DFT results

r²SCAN+rVV10 run on adsorbed CHF3 on a hydroxylated monoclinic HfO2(-111) slab with 2.3 terminal OH, 2.3 bridging OH and 2.3 H2O per square nanometre, molecular adsorption, coverage 0.76 nm⁻² finished: closest bonding distance of adsorbate F to surface Hf = 2.56 Å, maximum adsorption-induced C–F bond length change = 0.046 Å, maximum adsorption-induced C–H bond length change = -0.005 Å